Computed values

With r²SCAN, we obtain for interstitial O near the interface of Al2O3 on cation-terminated In0.5Ga0.5As(001) (9.0 Å into the In0.5Ga0.5As from interface 2, the lower cation-terminated (001) face of In0.5Ga0.5As against Al2O3, bonded to 1 As + 1 Ga at charge 0, bonded to 2 Ga + 2 In at charge -2) (remark: one site in one model; shallow levels aren't counted) a stable charge across the gap of In0.5Ga0.5As of 0.00 e.